| formula | symmetry | case | functional | result |
|---|---|---|---|---|
| CsAlTe₂ | #15 | - | HSE | unit-cell parameter a 8.451 Å; lattice constant b 13.46 Å; c-axis lattice parameter 6.574 Å |
| Ti₂Nb₂CN₃ | #123 | - | r²SCAN | unit-cell parameter a 3.079 Å; c-axis lattice parameter 8.696 Å; calculated density 6.761 g cm⁻³; ⟨d_NN⟩ 2.156 Å; minimum interatomic distance 2.135 Å |
| ZrPS | #12 | Te_S, 1 of 10 replaced | r²SCAN | unit-cell parameter a 6.109 Å; lattice constant b 12.51 Å; c-axis lattice parameter 3.588 Å; mean dopant–neighbour distance over the 4 closest atoms 2.811 Å; relative variation of the volume per atom 1.994 % |
| In₄AlP₄As | #119 | Zn_In (next to 4 P), Zn doping level: 25% | r²SCAN | unit-cell parameter a 4.058 Å; c-axis lattice parameter 28.98 Å; mean dopant–neighbour distance over the 4 closest atoms 2.389 Å; relative variation of the volume per atom -4.976 % |